Computed values

reaction Rh(cod)(Cp)* → Rh(cod)* + (Cp)* on Rh(211) precovered with 1.1 (Cp) per nm², 1.78 nm² cell, cod: 1,5-cyclooctadiene / rev-vdW-DF2 / breaking Rh-C bond distance at the TS 2.52 Å / modulus of the imaginary harmonic frequency of the transition structure on a rigid slab 109 1/cm / net atomic Bader charges summed over the adsorbate in the transition state -0.33 e / ZPE(TS) − ZPE(reactant state) -0.05 eV